crystal & case & method & θ_max(Cl–Ta–Cp) [deg] \\
\hline
gaseous TaCpCl4⁻ & doublet, anion of: tetrachloro(cyclopentadienyl)tantalum & ωB97X-D3(BJ) & 111 \\